Computed values

[HISS] Ni2GaSnAl [Cm]: density of states within about 0.4 eV of the Fermi energy = 0.170 states/eV per atom
[BEEF-vdW] La2AsSe [Fmmm]: density of states within about 0.4 eV of the Fermi energy = 0.536 states/eV per atom, total energy with respect to the Pmmn-ordered phase = -1.818 meV per atom
[GGA-PBEsol] ZrMnPt2 [Pmmm] (remark: not the ground state): density of states within about 0.4 eV of the Fermi energy = 0.850 states/eV per atom, largest on-site spin moment = 2.687 μB
[r²SCAN+SOC] La6Bi3PSe2 [C2/m]: density of states within about 0.4 eV of the Fermi energy = 0.386 states/eV per atom
[SCAN+rVV10] MnSn6 [Cmcm], at 4 GPa: density of states within about 0.4 eV of the Fermi energy = 0.520 states/eV per atom, spin polarisation in the vicinity of the Fermi level = -9.12 %, largest on-site spin moment = 3.757 μB
[DFT-LDA] FeRuAu2O8 [I-4]: density of states within about 0.4 eV of the Fermi energy = 0.416 states/eV per atom, spin polarisation in the vicinity of the Fermi level = 20.08 %, largest on-site spin moment = 0.672 μB
[LAK] Mn6B2Si [Immm]: density of states within about 0.4 eV of the Fermi energy = 0.985 states/eV per atom
[GGA-PBEsol] V3WSi2C6 [P3m1], P3m1 order with 17% unlike pairs (remark: doubtful: the average over energy may be far from the value at the Fermi level itself, and can even change the other way): density of states within about 0.4 eV of the Fermi energy = 0.535 states/eV per atom
[vdW-DF] Hf4ZrS8Te2 [C2/m]: density of states within about 0.4 eV of the Fermi energy = 0.174 states/eV per atom
[r²SCAN+SOC] Ta2MnAu9 [P4/mmm]: density of states within about 0.4 eV of the Fermi energy = 0.922 states/eV per atom, largest on-site spin moment = 4.336 μB, maximum absolute local orbital moment = 0.020 μB
[DFT-LDA] TiHf2VO8 [C222]: density of states within about 0.4 eV of the Fermi energy = 0.301 states/eV per atom, spin polarisation in the vicinity of the Fermi level = 82.27 %, largest on-site spin moment = 0.872 μB
[r²SCAN] WTiTa2O8 [Cm]: density of states within about 0.4 eV of the Fermi energy = 0.192 states/eV per atom